First-principles data

HSE predicts that a nearest-neighbor $\mathrm{C_{O}}$–$\mathrm{C_{O}}$ pair in baddeleyite-type HfO$_{2}$ (remark: a level of C_O–C_O may be missing) has a pairing energy (E$_{F}$ at midgap, positive = bound) of 6.14 eV, a pairing energy (E$_{F}$ at the CBM, positive = bound) of -1.09 eV and a pairing energy (neutral defects, positive = bound) of 5.19 eV.